Calculated properties

[LDA] PtNi₂Al₃ in #123 (remark: doubtful: it includes the strain energy of another functional's geometry): formation energy per atom = -0.78 eV atom⁻¹
[HSE06] TaNb₂W₃ in #38: formation energy per atom = -0.07 eV atom⁻¹
[PBEsol] MgHgZn₂O₄ in #156: formation energy per atom = -1.42 eV atom⁻¹
[PBEsol] Cs₂Hg₃Ti₂S₈ in #2: formation energy per atom = -0.90 eV atom⁻¹
[r²SCAN+SOC] MoPt2Cu in Pmmm: formation energy per atom = -0.22 eV atom⁻¹
[HSE06] Hg₂TiSe₂S₂ in #42: formation energy per atom = -0.63 eV atom⁻¹
[HSE06] Y₄LiZn in #123: formation energy per atom = -0.09 eV atom⁻¹
[PET-OMat-S (machine-learned potential)] Ba₂AgAuP₂ in #187: formation energy per atom = -0.81 eV atom⁻¹